Simulation summary

a (221)-oriented ZrTc surface [Pm-3m, #221] was studied in r2SCAN meta-GGA, where its work function equals 3.84 eV.
Within r2SCAN+D4, a (0001)-oriented A7 Sb surface is found to have a work function of 4.24 eV. In the lab, Sb (rhombohedral, R-3m) shows a work function of 4.6 eV.
The (210) surface of Co3Si [I-4] was studied in r2SCAN meta-GGA, where its work function equals 4.75 eV.
Within r2SCAN meta-GGA, a (10-11)-oriented MnGe surface [P63/mmc, #194] is found to have a work function of 4.18 eV.
a (110)-oriented MnPdZn surface [P4/mmm, #123] was studied in r2SCAN meta-GGA, where its work function equals 4.39 eV.
a (11-20)-oriented Co2BeGe surface [P-6m2, #187] was studied in r2SCAN meta-GGA, where its work function equals 4.53 eV.
Within r2SCAN meta-GGA, a (30-32)-oriented MnCuP surface [P-62m, #189] is found to have a work function of 4.24 eV.
a (114)-oriented Nb2Tc surface [I4/mmm, #139] was studied in r2SCAN meta-GGA, where its work function equals 3.76 eV.